In5AlN6 [P31m] | DFT (PBEsol) | volume: 14.5 Å³/atom
Na2Be2O3 [P21/c], Ag substituting for Na, 1 in 8 | r2SCAN meta-GGA | lattice constant a: 4.923 Å | lattice constant b: 5.231 Å | lattice constant c: 5.342 Å | mean distance from the doped site to its 4 nearest neighbours: 2.335 Å | change in volume per atom: 1.404 %
Ga2O3, (100)-cut slab, ~12 Å thick, outermost Ga replaced by Al | HSE06@PBE | ionization potential: 8.09 eV
rock-salt ZrN, neutral Zr vacancy defect, in the zirconium-rich limit, using a cell of 32 atoms | DFT (PBEsol) | formation energy: 3.63 eV